Calculated properties

According to HSE06 on r2SCAN geometries, a Ga atom (neighbours O at 1.82, 1.82 and 1.87 Å; H at 1.66 Å; nearest metal Ga at 3.05 Å; 1.66 Å from the defect) at an O vacancy holding one H (charge +1; as H on metal; the missing O was bonded to 2 Ga and 1 Zn; nearest metals Ga at 1.8 Å, Zn at 2.0 Å, Ga at 2.8 Å, Ga at 3.5 Å and Ga at 3.6 Å) in gallium zinc oxide (amorphous, 1 Ga per 1 Zn) (remark: such values missed their lab check; a learned potential made the glass) has a quadrupole coupling C_Q of ⁷¹Ga of -12.8 MHz and a field-gradient asymmetry η of 0.40.
At the ωB97M-V//r2SCAN+rVV10 level, the reaction NH2N(CH3)2(g) → NH2* + N(CH3)2* (dissociative adsorption; NH2 goes to the N atom and N(CH3)2 to the Ga atom) at two top atoms that face each other across a trough (bare Ga and bare N) on clean (10-10)-oriented GaN surface (lateral cell area of 1.32 nm²) (remark: r2SCAN+rVV10 missed its lab check on barriers) shows an activation barrier (from the adsorbed state) of 3.15 eV, a transition-state energy (relative to the separated reactants) of 0.81 eV and a reverse barrier of 2.47 eV.
According to r2SCAN+rVV10, the reaction O-H* + Ta(OEt)5 → O-Ta(OEt)4* + EtOH (first ligand exchange) on α-cristobalite SiO2(101) with 4.9 single silanols per nm² (1.63 nm² cell) (remark: this method missed its lab check on barriers; the path ends above the lowest product, and the step's own rise may be far lower) has an overall barrier (largest rise from any state to a later one, desorption included) of 1.17 eV.
According to r2SCAN+rVV10, an O atom (bonded to H and O, and to Hf of the surface) of intact adsorbed H2O2 on hydroxylated m-HfO2(001) slab with 7.6 bridge-bonded OH per nm² of surface (coverage 0.95 × 10¹⁴ cm⁻²) has a bond length O-H of 0.97 Å, a bond length O-O of 1.47 Å, a bond length O-Hf (to the surface) of 2.37 Å and a height above the adsorbate-free surface's top heavy atom of 0.9 Å.